Computed values

With r²SCAN, we obtain for NiPd3Au3Al in Ama2, orthorhombic an energy relative to the ordered C2/c structure of -19.18 meV atom⁻¹.

With PET-OMAD-S (machine-learned potential), we obtain for YScTe4 in C2, monoclinic an energy relative to the ordered C2/c structure of -1.823 meV atom⁻¹.

With HSE, we obtain for NaSbTe2 in Fdd2, orthorhombic (remark: doubtful: the cells may differ in a second way, such as a distortion that only some of them made, so their differences needn't come from the stated change) an energy relative to the ordered C2/c structure of 2.641 meV atom⁻¹.

With GGA-PBEsol, we obtain for Pb3SSe2 in C2/m (C2/m order) an energy relative to the ordered C2/c structure of -1.302 meV atom⁻¹.